Simulation summary

[PBEsol] SnGe in R-3m, rhombohedral, (0001) face, H-passivated thin film, t = 21.5 Å (remark: doubtful: it includes the strain energy of another functional's geometry): excess energy per unit surface area vs. the bulk and free H2 molecules = 0.409 J/m²
[MACE-MPA-0 (machine-learned potential)] 3C-carborundum, (1 1 0) face, H-passivated thin film, t = 13.9 Å: excess energy per unit surface area vs. the bulk and free H2 molecules = -0.393 J/m²
[PET-OMat-S (machine-learned potential)] diamond-cubic germanium in Fd-3m, cubic, (1 1 1) face, H-passivated thin film, t = 6.6 Å: excess energy per unit surface area vs. the bulk and free H2 molecules = 0.209 J/m²
[PBEsol] wurtzite SiGe in P63mc, (10-10) surface, 16.9 Å film, hydrogen-capped (remark: doubtful): excess energy per unit surface area vs. the bulk and free H2 molecules = 0.277 J/m²
[rev-vdW-DF2] SnSi2 in Imma, orthorhombic, (1 1 0) face, H-passivated thin film, t = 3.9 Å (remark: doubtful: it includes the strain energy of another functional's geometry): excess energy per unit surface area vs. the bulk and free H2 molecules = 0.256 J/m²
[AM05] diamond cubic elemental silicon in Fd-3m, cubic, (0 0 1) face, H-passivated thin film, t = 4.1 Å: excess energy per unit surface area vs. the bulk and free H2 molecules = 0.459 J/m²
[PET-MAD-S 1.6 (machine-learned potential)] Ge2Si in I-4m2, tetragonal, (1 0 0) face, H-passivated thin film, t = 4.0 Å: excess energy per unit surface area vs. the bulk and free H2 molecules = 0.349 J/m²